Calculated properties

| compound | symmetry | case | theory | remark | result |
|---|---|---|---|---|---|
| the gas-phase dissociation Nb(SH)2⁻ → Nb(SH) + SH⁻ | - | - | ωB97M-V//ωB97X-D3(BJ) | not checked against measurements; a ground state's spin is unsure | 0 K dissociation energy 2.86 eV |
| isolated neutral Ar–Ge diatomic system | - | lowest electronic state found, relative to the separate atoms | scalar-relativistic r2SCAN | not checked against measurements | interatomic potential energy U(r) at r = 1.8 Å 4.028 eV; interatomic potential energy U(r) at r = 2 Å 1.775 eV; interatomic potential energy U(r) at r = 2.2 Å 0.732 eV; interatomic potential energy U(r) at r = 2.4 Å 0.257 eV; interatomic potential energy U(r) at r = 2.6 Å 0.050 eV; interatomic potential energy U(r) at r = 2.8 Å -0.030 eV |
| a free-standing (111) film of 5 cation layers cut from polar orthorhombic (Pca21) ZrO2 | - | polar axis c, at +1.5% biaxial strain, bare | r2SCAN+rVV10 | this method missed its lab check | interlayer relaxation between cation layers 1 and 2 relative to the bulk (numbered from the positive polar surface) -1.8 %; interlayer relaxation between cation layers 2 and 3 relative to the bulk (numbered from the positive polar surface) 0.4 %; interlayer relaxation between cation layers 3 and 4 relative to the bulk (numbered from the positive polar surface) 0.0 %; interlayer relaxation between cation layers 4 and 5 relative to the bulk (numbered from the positive polar surface) -0.6 % |
| pristine Cu(111) | - | reaction Si(nPr)Cl3 → SiC3H7Cl2* + Cl* (Si(nPr)Cl3 = trichloro(propyl)silane), 0.88 nm² cell, gas at 10 Pa | transition-state theory on rev-vdW-DF2//r2SCAN+rVV10 | this method missed its lab check on sticking probabilities; with estimated vibrations | base-10 logarithm of the per-site net rate in s⁻¹ at 150 °C, assuming no competing reactions -6.2; base-10 logarithm of the per-site net rate in s⁻¹ at 250 °C, assuming no competing reactions -5.1; base-10 logarithm of the per-site net rate in s⁻¹ at 350 °C, assuming no competing reactions -5.2; base-10 logarithm of the per-site net rate in s⁻¹ at 450 °C, assuming no competing reactions -6.2 |
| OH-terminated amorphous SiO2 (4.1 OH nm⁻²) | - | band of the rock of CH3 bonded to Si (mixed with the antisymmetric Si-C stretch of CH3 bonded to Si; the 2nd highest in wavenumber of 3 such; 2 modes per cell) at the reacting site after the step O-H* + SiMe3(OEt) → O-SiMe3* + EtOH, 1.5 nm² cell | PBEsol | not checked against measurements; one small patch, and a learned potential made the glass; the product may have lower forms; rough, from few k-points | sum of the two in-plane components of the infrared intensity per cell 72 km/mol |
| NH3 adlayer on Al-terminated Al3Ti(110) | - | 1.4 nm² cell | harmonic free energies on r2SCAN+rVV10//rev-vdW-DF2 | not checked against measurements; rough, and ignores reactions | equilibrium coverage at 200 °C and 10 Pa NH3 0.0 per nm²; equilibrium coverage at 300 °C and 10 Pa NH3 0.0 per nm²; equilibrium coverage at 400 °C and 10 Pa NH3 0.0 per nm² |
| gas-phase reaction e + SiCl3(O2CH) → SiCl3 + O2CH⁺ + 2e with rearrangement of the cation | - | - | r2SCAN-D4//ωB97X-D3(BJ) | not checked against measurements | thermochemical threshold at 0 K 12.36 eV |
| clean (0001) face of Al2O3 in the alpha phase | - | Si atom (in Cl5Si2; bonded to 3 Cl and Si) of reacted Si2Cl6 (split into Cl5Si2 (on Al and O) and Cl (on Al)), coverage 0.73 per nm² | r2SCAN ΔSCF on r2SCAN+rVV10 geometries | its lab check passed, but had no case like this; other products may be lower | Si 2p3/2 XPS peak position on a binding-energy scale zeroed at the adsorbate-free surface's vacuum level and calibrated with one measured line 107.39 eV |
| short-circuited Pt/PbTiO3/Pt heterostructure (tetragonal P4mm film, all layers (001)-oriented) | - | 16 cation planes thick, ending in TiO2 below and PbO above, fcc Pt strained to fit the film, abrupt single-domain model, polarized toward the top interface | LDA on r2SCAN+rVV10 geometries | not checked against measurements | electric field in the film perpendicular to the interfaces (positive in the polarisation direction) -0.2 MV/cm |
| interstitial Na in fluorinated silica glass (SiOF) containing 7% F | - | charge +1, Fermi level at mid-gap, mean over cells' lowest sites | HSE06 on r2SCAN geometries | not checked against measurements; the glass is a bond-switching model | incorporation energy relative to an isolated Na atom -3.10 eV |
| β-Si3N4(0001) (NH2: 6.0 nm⁻², NH: 6.0 nm⁻²) | - | band of the Si-N stretch of NH2 bonded to Si (mixed with the motion of the slab's own bonds; skeletal bend at Si bonded to four N; 9 modes per cell), 1.5 nm² cell | r2SCAN+rVV10 | - | mean bond distance of the stretching bonds 1.728 Å; bond-parallel Cartesian force constant k_∥ between the two bonded atoms 20.2 eV/Å²; band composition (share of the assigned motion) 63 % |
| WO3 | P21/c, No. 14 | zinc in an interstitial position | DD-RSH-CAM | a lower state may be missing; a less sure level; this method missed its lab check | transition level ε(2+/+) measured from the VBM 3.48 eV; transition level ε(2+/+) measured down from the CBM 0.39 eV |
| amorphous Ga-Zn oxide (Ga:Zn = 1:2) | - | O atom (bonded to 3 Zn; to 4 Zn without the defect; 3.53 Å from the defect) at interstitial H (charge +1; as a hydroxyl; nearest metals Zn at 2.5 Å, Zn at 2.5 Å, Zn at 2.5 Å, Zn at 2.9 Å and Ga at 2.9 Å) | r2SCAN | such values missed their lab check; a learned potential made the glass | nuclear quadrupole coupling constant C_Q of ¹⁷O 5.10 MHz; electric field gradient asymmetry parameter 0.58 |
| reaction cyclo[CH2CH2CH2CHCH]* → cyclo[CH2CH2CHCHCH]* + H* on Al-terminated γ-TiAl(110) | - | - | RPBE//rev-vdW-DF2 | not checked against measurements | ΔE_r (each adsorbed species calculated separately) 0.21 eV |
| amorphous Ga-Zn oxide (Ga:Zn = 2:1) | - | O atom (of a hydroxyl; neighbours Ga at 1.98 Å (which has 4 O), Zn at 2.04 Å (4 O), Zn at 2.05 Å (4 O); H at 0.974 Å; 0.97 Å from the defect) at an O vacancy holding two H (charge +2; as one H on metal and a hydroxyl; the missing O was bonded to 3 Ga; nearest metals Ga at 1.6 Å, Ga at 2.0 Å, Ga at 2.3 Å, Zn at 3.1 Å and Ga at 3.2 Å) | LAK on r2SCAN geometries | such values missed their lab check; a learned potential made the glass | nuclear quadrupole coupling constant C_Q of ¹⁷O -6.20 MHz; electric field gradient asymmetry parameter 0.63 |
| ferroelectric orthorhombic HfO2 | - | nitrogen-on-oxygen substitution complexed with a titanium-on-hafnium substitution, in its lowest form at each charge | HSE06 | not checked against measurements | change in charged-state formation energy at E_F = VBM, q = +3, hydrostatic ΔV/V = -1.5% 17 meV; change in charged-state formation energy at E_F = VBM, q = +3, hydrostatic ΔV/V = +1.5% -41 meV; change in defect formation energy at -2% biaxial strain in the (001) plane for charge state +3, with the Fermi level at the VBM 45 meV; change in defect formation energy at +2% biaxial strain in the (001) plane for charge state +3, with the Fermi level at the VBM -102 meV; change in defect formation energy at -1% strain under uniaxial stress along [100], charge state +3, Fermi level at the VBM 21 meV; change in defect formation energy at +1% strain under uniaxial stress along [100], charge state +3, Fermi level at the VBM -28 meV |